DFT results

bare W(110) vs. amorphous Si3N4 (4.3 nm⁻² NH2, 4.3 nm⁻² NH), initial uptake of tris(dimethylamino)silane with no inhibitor, partial pressure of the precursor: 10 Pa / transition-state theory on optB88-vdW//r2SCAN+rVV10 (no better than guessing on published processes) (remark: r2SCAN+rVV10 missed its lab check on sticking probabilities; first steps on ideal surfaces, not a film's selectivity; one patch of a glass that a learned potential made; the reference surface relaxed to a lower form; the slab has a lower form; this approach missed its lab check on selectivity; uptake on W(110) may be too high) / log10 of the uptake rate ratio of W(110) to Si3N4 at 150 °C: 10.6 / log10 of the uptake rate ratio of W(110) to Si3N4 at 250 °C: 9.9 / log10 of the uptake rate ratio of W(110) to Si3N4 at 350 °C: 9.3